First-principles data

CaRu(BO₃)₂ (R-3)
functional: r2SCAN
Ru 4d orbital occupancy per atom: 5.9
Ru 4d-band center vs. VBM (occupied states): -3.64 eV
B 2p orbital occupancy per atom: 1.0
B 2p-band center vs. VBM (occupied states): -6.18 eV
O 2p orbital occupancy per atom: 5.0
O 2p-band center vs. VBM (occupied states): -4.58 eV

Ba₂CaGaTe₅ (Cmc2₁)
functional: r2SCAN+rVV10
Ba 5p orbital occupancy per atom: 6.0
Ba 5p-band center vs. VBM (occupied states): -12.94 eV
Ga 4s orbital occupancy per atom: 1.2
Ga 4s-band center vs. VBM (occupied states): -6.84 eV
Ga 4p orbital occupancy per atom: 2.0
Te 5s orbital occupancy per atom: 1.8